gaseous PCl2(OiPr), name: dichloro(isopropoxy)phosphine
functional: binary-encounter-Bethe (BEB) theory on G0W0 levels//ωB97X-D3(BJ)
remark: not checked against measurements
12 eV total electron ionisation (EI) cross-section: 0.373 Å²
15 eV total electron ionisation (EI) cross-section: 2.38 Å²
20 eV total electron ionisation (EI) cross-section: 6.92 Å²
30 eV total electron ionisation (EI) cross-section: 13.5 Å²
50 eV total electron ionisation (EI) cross-section: 18.9 Å²
70 eV total electron ionisation (EI) cross-section: 20.0 Å²

aqueous conversion of [BaF(H2O)7]⁺ (distorted dodecahedral, singlet) to [BaF(H2O)6]⁺ (pentagonal bipyramidal, singlet), balanced by liquid water
functional: r2SCAN-D4/SMD//B3LYP-D4 with no outer waters
remark: not checked against measurements
standard-state Gibbs free energy change (25 °C): -4.5 kJ/mol

rhombohedral LaAlO3 (R-3c), Mg on Al's site next to N on O's site, charge +4, C1 symmetry, local vibrational mode: the 2nd highest of 4 found about its light atoms, mainly a stretch of O-N
functional: HSE06 at r2SCAN's lattice
remark: its lab check passed, but had no case like this
harmonic vibrational frequency: 1340 cm⁻¹

Si(100)-(2×1):F with one F per dimer atom, etch step F2(g) → F (on a further Si) + F (on the site's neighbour Si and the site's own Si), with the surface's Si-Si (the named bond) parted (the first reaction of F2 near the Si-Si back bond of (*Si)2(*SiF)SiF; biaxially strained by -2%), 1.14 nm² cell
functional: r2SCAN+rVV10
transition-state shift in the cell's outward dipole moment, referenced to the surface before the step: -0.01 e Å
Hirshfeld charge on the reacting Si atom at the transition state: -0.02 e
outward dipole moment of the cell with the products adsorbed, relative to the unreacted surface: 0.00 e Å

sp²-bonded amorphous BN, reaction B-N + H2S → B-SH + H-N of one molecule with one B-N bond, at one 1.48 Å bond picked for a low transition state and for a low product, with the attacked B bonded to 3 N, and the leaving N to 3 B at angles of 102° and 143° to the bond, with the molecule beside it, before it reacts
functional: r2SCAN+rVV10
remark: the glass is a bond-switching model
QTAIM charge of the attacked B center: 2.28 e
Bader effective charge of the departing N atom: -2.26 e
AIM charge on the sulfur atom from the reactant molecule: -0.03 e
QTAIM charge of the transferred H atom: -0.01 e

reaction Ti(N(CH3)2)2Cl2* → Ti(CH3NCH2)(N(CH3)2)Cl2* + H* on Si-terminated C54-TiSi2(111) precovered with 5.1 I per nm², 1.36 nm² cell
functional: rev-vdW-DF2
stretched C-H bond length in the TS geometry (bond breaking): 1.91 angstrom
abs(ν_imag) at the TS, rigid slab: 71 cm⁻¹
net adsorbate charge at the transition state from Bader analysis: -0.09 e
zero-point energy contribution to the forward activation barrier: -0.13 eV

amorphous In-Ga-Zn oxide (In:Ga:Zn = 1:1:2), O atom (bonded to 2 Ga and 2 Zn; 3.60 Å from the defect) at an O vacancy holding one H (charge +1; as H on metal; the missing O was bonded to 1 In and 2 Zn; nearest metals Zn at 1.9 Å, Zn at 1.9 Å, In at 2.8 Å, Ga at 3.2 Å and Ga at 3.4 Å)
functional: DFT (r2SCAN)
remark: not checked against measurements; a learned potential made the glass; without the cell's charged background, about 0.2 eV higher per unit of positive charge; with the core hole its sign may differ
initial-state O 1s core-level binding energy shift relative to the O average in the defect-free film: 0.30 eV
O 1s binding energy shift in the initial-state approximation, relative to the same atom without the defect: -0.13 eV

BCl2 adsorbed on Rh(100)
functional: rev-vdW-DF2
remark: this method missed its lab check; some starts fell apart, so it may be short-lived
E_f [HCl(g)/BH₃(g)/H₂(g) reference]: -3.49 eV